Calculated properties

1. Sr2Mg17 (R-3m): r2SCAN interband ε_2 at 0.5 eV 112, interband ε_2 at 0.75 eV 58, interband ε_2 at 1 eV 52, interband ε_2 at 1.25 eV 45, interband ε_2 at 1.5 eV 33, interband ε_2 at 2 eV 15
2. Mo2Fe3Ge (R-3m): r2SCAN interband ε_2 at 3 eV 21, interband ε_2 at 5 eV 9.7
3. Ti4NiZn (P4/mmm): r2SCAN interband ε_2 at 3 eV 13, interband ε_2 at 5 eV 6.2
4. Pd2RhSb (P4/mmm): r2SCAN interband ε_2 at 3 eV 16, interband ε_2 at 5 eV 7.9
5. Au12Zn3In (P4/mmm): r2SCAN interband ε_2 at 0.5 eV 64, interband ε_2 at 0.75 eV 25, interband ε_2 at 1 eV 12, interband ε_2 at 1.25 eV 6.6, interband ε_2 at 1.5 eV 4.4, interband ε_2 at 2 eV 7.6
6. Y5Cu2Bi (I4/mcm): r2SCAN interband ε_2 at 3 eV 8.8, interband ε_2 at 5 eV 6.8
7. LiMgPdSn (F-43m): r2SCAN interband ε_2 at 0.5 eV 36, interband ε_2 at 0.75 eV 7.1, interband ε_2 at 1 eV 2.5, interband ε_2 at 1.25 eV 1.3, interband ε_2 at 1.5 eV 0.91, interband ε_2 at 2 eV 0.62
8. Mg7Zn2 (P-3m1): r2SCAN interband ε_2 at 3 eV 3.7, interband ε_2 at 5 eV 0.65
9. molybdenum diarsenide (C2/m): r2SCAN interband ε_2 at 0.5 eV 35, interband ε_2 at 0.75 eV 25, interband ε_2 at 1 eV 19, interband ε_2 at 1.25 eV 12, interband ε_2 at 1.5 eV 15, interband ε_2 at 2 eV 16
10. Zr2V3Si4 (P21/c): r2SCAN interband ε_2 at 3 eV 13, interband ε_2 at 5 eV 10
11. CaPdIn5 (P4/mmm): r2SCAN interband ε_2 at 3 eV 10, interband ε_2 at 5 eV 4.6
12. Fe6Ge2N (P4/mmm): r2SCAN interband ε_2 at 3 eV 14, interband ε_2 at 5 eV 8.8
13. LaPdGa (Pnma): r2SCAN interband ε_2 at 0.5 eV 67, interband ε_2 at 0.75 eV 69, interband ε_2 at 1 eV 48, interband ε_2 at 1.25 eV 36, interband ε_2 at 1.5 eV 22, interband ε_2 at 2 eV 16
14. LiAu6In (P-6m2): r2SCAN interband ε_2 at 0.5 eV 74, interband ε_2 at 0.75 eV 60, interband ε_2 at 1 eV 55, interband ε_2 at 1.25 eV 25, interband ε_2 at 1.5 eV 16, interband ε_2 at 2 eV 7.1
15. CaLaAuGe (F-43m): r2SCAN interband ε_2 at 0.5 eV 142, interband ε_2 at 0.75 eV 46, interband ε_2 at 1 eV 28, interband ε_2 at 1.25 eV 32, interband ε_2 at 1.5 eV 23, interband ε_2 at 2 eV 19
16. SrCu9Ge4 (I4/mcm): r2SCAN interband ε_2 at 3 eV 12, interband ε_2 at 5 eV 7.1
17. C15 CaNi2 (Fd-3m): r2SCAN interband ε_2 at 3 eV 10, interband ε_2 at 5 eV 6.4
18. Ba6PdAg5 (Cmmm): r2SCAN interband ε_2 at 3 eV 10, interband ε_2 at 5 eV 4.5
19. YSc2Au4Si4 (Immm): r2SCAN interband ε_2 at 3 eV 18, interband ε_2 at 5 eV 8.8
20. BaCa2YPt (P4/mmm): r2SCAN interband ε_2 at 3 eV 6.4, interband ε_2 at 5 eV 3.2
21. TiTa4Mo (C2/m): r2SCAN interband ε_2 at 3 eV 18, interband ε_2 at 5 eV 16
22. Sc2Cu4As5 (I4/mmm): r2SCAN interband ε_2 at 0.5 eV 85, interband ε_2 at 0.75 eV 32, interband ε_2 at 1 eV 21, interband ε_2 at 1.25 eV 19, interband ε_2 at 1.5 eV 22, interband ε_2 at 2 eV 16
23. Sr2Au3AlSn4 (P-4m2): r2SCAN interband ε_2 at 3 eV 16, interband ε_2 at 5 eV 5.1
24. PrPdIn2 (I4mm): r2SCAN interband ε_2 at 0.5 eV 73, interband ε_2 at 0.75 eV 42, interband ε_2 at 1 eV 36, interband ε_2 at 1.25 eV 31, interband ε_2 at 1.5 eV 28, interband ε_2 at 2 eV 23